We ran r2SCAN on the hydrogen-carbon pair (H(i)–C(O)) in ZrHfO4 (Pc) (polar orthorhombic phase, Hf and Zr in alternate (001) planes, charge -3, on the O site with 2 Hf at 2.13 to 2.25 Å and 2 Zr at 2.13 to 2.26 Å) (remark: such values missed their lab check) and found that its initial-state O 1s binding-energy shift from the perfect crystal (one atom 2.1 Å from the defect's centre, the lower in value of 2 sorts there) is -0.63 eV, its initial-state O 1s binding-energy shift from the perfect crystal (one atom 2.1 Å from the defect's centre, the higher in value of 2 sorts there) is -0.42 eV, its initial-state O 1s binding-energy shift from the perfect crystal (one atom 2.4 Å from the defect's centre) is -0.53 eV, its initial-state O 1s binding-energy shift from the perfect crystal (one atom 2.9 Å from the defect's centre) is -0.35 eV, its initial-state O 1s binding-energy shift from the perfect crystal (one atom 3.0 Å from the defect's centre) is -0.32 eV and its initial-state O 1s binding-energy shift from the perfect crystal (one atom 3.5 Å from the defect's centre) is -0.58 eV.
When an O atom (bonded to 1 In and 2 Ga; 2.89 Å from the defect) at interstitial H (charge -1; as H on metal; nearest metals Ga at 1.8 Å, In at 1.8 Å, In at 2.9 Å, Ga at 3.0 Å and Ga at 3.3 Å) in amorphous ternary oxide containing indium and gallium in a mole ratio of 2 to 1 is calculated with HSE06 on r²SCAN geometries (remark: such values missed their lab check; a learned potential made the glass; usually not the lowest form at this charge), the quadrupole coupling C_Q of ¹⁷O is 6.34 MHz.